Simulation summary

1. In$_{2}$Ga$_{2}$Se$_{3}$Te$_{3}$ [No. 10]: rev-vdW-DF2 formation energy from the elements -0.3 eV per atom
2. ZnAc$_{2}$O$_{4}$ [No. 139], +1% biaxial strain in the (001) plane: DFT-PBEsol V/N 15 Å^3/atom